Calculations on YLuNb2O8 (I-4) with HSE06 hybrid DFT yield a ΔEf of -3.34 eV/atom. Calculations on Ti3GaC (Cmcm) with MS-PBEl (remark: doubtful: it includes the strain energy of another functional's geometry) yield a ΔEf of -0.72 eV/atom.